First-principles data

A surface Pt atom (bonded to H and 9 Pt; 0.1 Å above the adsorbate-free surface's top heavy atom) beside reacted AsH3 (split into As (on Pt) and 3 × H (on Pt)) on clean Pt(111) (coverage 0.94 per nm²) was studied in r²SCAN on r²SCAN+rVV10 geometries (remark: other products may be lower), where its ground-state Bader charge of Pt equals -0.04 e and its Bader charge of Pt with the core hole (hole charge included) equals -0.03 e.